First-principles data

crystal	space group	system	theory	remark	result
ZrPtPdIn	F$\bar{4}$3m	neutral Pd vacancy, supercell size: 32 atoms	r2SCAN+SOC	-	mean density of states in a window of roughly ±0.4 eV centred on E$_{F}$ 0.562 states/eV per atom
Y$_{2}$Pd$_{3}$Ga$_{4}$Al	P$\bar{4}$m2	neutral Ga vacancy (site 1 of 3), supercell size: 30 atoms	BLYP	-	mean density of states in a window of roughly ±0.4 eV centred on E$_{F}$ 0.496 states/eV per atom
Ca$_{3}$Pd$_{4}$Sn$_{2}$	C2/m	-	DFT (PBEsol)	doubtful	mean density of states in a window of roughly ±0.4 eV centred on E$_{F}$ 0.456 states/eV per atom
Nb$_{5}$Si$_{3}$	I4/mcm	Sc atom occupying a Nb lattice site (site 3 of 3), 10% Sc doping	DFT (PBEsol)	-	mean density of states in a window of roughly ±0.4 eV centred on E$_{F}$ 0.401 states/eV per atom
La$_{3}$IrIn$_{3}$Sn$_{2}$	P31m	neutral La vacancy, supercell size: 27 atoms	r2SCAN+SOC	-	mean density of states in a window of roughly ±0.4 eV centred on E$_{F}$ 0.357 states/eV per atom
V5S8	C2/m	Au substituting for V (site 1 of 3), 1 in 10	HSE06 hybrid DFT	doubtful: the cell isn't fully relaxed	mean density of states in a window of roughly ±0.4 eV centred on E$_{F}$ 0.116 states/eV per atom; spin polarisation in the vicinity of the Fermi level 49.16 %; net spin magnetic moment per cell 14.33 Bohr magnetons; maximum local spin moment 1.944 Bohr magnetons
YFe$_{6}$Ga$_{6}$	Immm	neutral Fe vacancy (site 2 of 2), supercell size: 26 atoms	r2SCAN meta-GGA	-	mean density of states in a window of roughly ±0.4 eV centred on E$_{F}$ 0.563 states/eV per atom; spin polarisation in the vicinity of the Fermi level -18.43 %; net spin magnetic moment per cell 25.3 Bohr magnetons; maximum local spin moment 2.720 Bohr magnetons
MnAu$_{5}$Zn$_{2}$	Pbam	neutral Au vacancy (site 1 of 3), supercell size: 32 atoms	HSE03	-	mean density of states in a window of roughly ±0.4 eV centred on E$_{F}$ 0.271 states/eV per atom; spin polarisation in the vicinity of the Fermi level -7.63 %; net spin magnetic moment per cell 18.08 Bohr magnetons; maximum local spin moment 4.485 Bohr magnetons